HSE06 run on H-containing Si vacancy near the interface of Si3N4 on (001) Si, d_int = 1.2 Å (in Si, from interface #1) (remark: one site in one model; this method missed its lab check) finished: Fermi-contact term A_iso for Si-29, atom of highest spin density, q = -2 = -526.3 MHz
HSE06 run on single germanium vacancy near the boundary between SiO2 and (110) Si0.75Ge0.25 pseudomorphically strained to silicon, distance from interface 2 into Si0.75Ge0.25 = 4.6 Å, 4 bonds to Si (remark: one site in one model; the carrier is trapped on other atoms nearby; its rebonding leaves an atom further out short of a bond; this method missed its lab check) finished: Fermi-contact term A_iso for Si-29, atom of highest spin density, q = -1 = -294.4 MHz
HSE06 run on complex of one oxygen vacancy and 2 fluorine atoms near the interface of Si4O5N2 on Si(001), 0.3 Å from interface 1 on the amorphous Si4O5N2 side (remark: one site in one model; its depth differs with its charge; this method missed its lab check) finished: Fermi-contact term A_iso for Si-29, atom of highest spin density, q = +1 = -265.5 MHz